DFT results

formula & space group & system & method & result \\
\hline
Sr2PdZnSi6 & Cm & at 10 GPa & revPBE & volume 18 Å³/atom \\
FeCuCdAl & P4mm & at 8 GPa & PW91 & DOS within ~0.2 eV of E$_F$ 0.595 states/eV per atom; mean Fermi velocity ⟨v$_F$⟩ 3.292 10⁵ m/s; spin polarization P close to the Fermi level -44.01 %; maximum site-projected spin moment 2.095 Bohr magnetons \\